Calculated properties

Formula & Functional & Interface separation energy [J/m²] & Minimum interfacial distance [Å] & Interface dipole Δ [eV] \\
\hline
R-3m KPrS2(10-14) on P63/mmc MoTe2(0001) & r2SCAN+rVV10 & 0.336 & 3.66 & -0.161 \\